Calculated properties

Compound  Symmetry  Theory  Result
MgIn₄Bi  Cmcm  r²SCAN  resistivity–mean free path product along the worst axis 18.2 ×10⁻¹⁶ Ω m²
Na₆VI₈  Fm3̄m  r2SCAN+U+rVV10 shifted to the HSE06 gap  photon energy hν at the 10 per micron onset of direct absorption 4.98 eV; direct optical absorption coefficient α at λ = 589 nm 0.00 per μm; ideal solar cell efficiency for a 0.5 μm thick absorber with direct absorption only 0.0 %
BiMoO₄Cl  C2/m  r²SCAN  effective mass of holes at 14° to the bc-plane normal 2.5 m₀; b-axis hole mass mh,b 3.4 m₀; mh at 14° to [001] 6.4 m₀
Li₂In₂SiS₆  Cc  r²SCAN  44 component of the elastic stiffness tensor in Voigt notation 17.2 GPa; 55 component of the elastic stiffness tensor in Voigt notation 20.7 GPa; 66 component of the elastic stiffness tensor in Voigt notation 19.8 GPa; 15 component of the elastic stiffness tensor in Voigt notation -5.0 GPa; 25 component of the elastic stiffness tensor in Voigt notation -0.8 GPa; 35 component of the elastic stiffness tensor in Voigt notation -3.2 GPa
LiAg₂VSe₄  I4̄2m  HSE  theoretical direct band gap 1.33 eV; theoretical band gap with SOC 0.85 eV
BaBiO(BO₃)  C2/m  r²SCAN  46 component of the elastic stiffness tensor in Voigt notation 5.7 GPa
Se₂S  P2₁  r2SCAN+rVV10 shifted to the HSE06 gap  RI (long-wavelength limit) 2.76; electronic part of the relative permittivity (εel) 7.63; n(589 nm) 3.15; birefringence in the long-wavelength limit 0.795; birefringence Δn at 589 nm 1.025; photon energy hν at the 1 per micron onset of direct absorption 2.26 eV
Sr₂Pd₄SnGe₃  P4̄m2  r²SCAN  optical dielectric constant (real part, 633 nm) -11; imaginary relative permittivity (2nk) at 633 nm 11